With RPBE on r2SCAN geometries, we obtain for Ge substituted at the W position in non-crystalline W₆₄B₂₀N₁₆ (mean over sites) (remark: not checked against measurements; a learned potential made the glass; only 2 sites gave a value; sites were chosen for an easy hop of the host's atom) a defect-pair binding energy with a neighbouring V_W (positive: attractive, negative: repulsive) of 0.35 eV, a hopping barrier to a neighbouring vacant W site of 0.26 eV and a Q − Q_self for the vacancy hop, with W as the self-diffusing atom (barrier difference less binding) of -0.80 eV. Calculations on Pd substituted at the W position in non-crystalline W₂C (mean over sites) with PBEsol on r2SCAN geometries (remark: not checked against measurements; a learned potential made the glass; only 1 site gave a value; sites were chosen for an easy hop of the host's atom) yield a defect-pair binding energy with a neighbouring V_W (positive: attractive, negative: repulsive) of -0.76 eV, a hopping barrier to a neighbouring vacant W site of 0.70 eV and a Q − Q_self for the vacancy hop, with W as the self-diffusing atom (barrier difference less binding) of 0.51 eV. With r2SCAN, we obtain for Cu on W's site in amorphous W50Si20N30 (mean over sites) (remark: not checked against measurements; a learned potential made the glass; some hops differ from the host atom's; only 2 sites gave a value; sites were chosen for an easy hop of the host's atom) a defect-pair binding energy with a neighbouring V_W (positive: attractive, negative: repulsive) of 0.07 eV.